DFT results

PBE+D3(BJ) run on HfZrO₄ [C2/m, #12], ultrathin sheet, 2-layer stack finished: cleavage energy = 0.36 J/m2